Computed values

With DFT-HSE06, we obtain for an O vacancy near the interface of amorphous Al2O3 on bixbyite In2O3(001) (at a depth of 5.2 Å in amorphous Al2O3 from interface 1) (remark: one site in one model; shallow levels aren't counted; the defect moves or rebonds away from this site; a nearby site is lower; a lower state of another sort isn't counted; a lower structure may be missing) an equilibrium charge state (E_F at the VBM of bixbyite-phase In2O3) of 2 e and a thermodynamically stable charge state q at E_F = E_c of bixbyite In2O3 of 1 e.